rhombohedral Zr5CN4 (space group R-3m) / GGA-PBEsol / lattice constant a 3.242 Å / lattice constant c 39.59 Å / density 7.247 g/cm³ / mean distance to the nearest neighbour 2.281 Å / shortest distance from N to its first shell of neighbours 2.275 Å / longest distance from N to its first shell of neighbours 2.320 Å
InGa2AlO6 (space group Cm), at 3 GPa / GGA-PBE / lattice constant a 12.30 Å / lattice constant b 3.111 Å / lattice constant c 6.080 Å / density 5.549 g/cm³ / mean distance to the nearest neighbour 1.889 Å
WRuIr2O8 (space group Cmmm), -3% biaxial strain in the (100) plane / GGA-PBE / lattice constant a 6.614 Å / lattice constant b 6.442 Å / lattice constant c 6.004 Å / density 10.35 g/cm³ / mean distance to the nearest neighbour 1.942 Å / shortest distance from Ir to its first shell of neighbours 1.943 Å
monoclinic ordered SnS0.5Se1.5 (space group Pm), +1.6% uniaxial strain along [001] / PBE+D3(BJ) / lattice constant a 5.909 Å / lattice constant b 3.782 Å / lattice constant c 6.667 Å / density 5.644 g/cm³ / mean distance to the nearest neighbour 2.669 Å / shortest distance from S to its first shell of neighbours 2.616 Å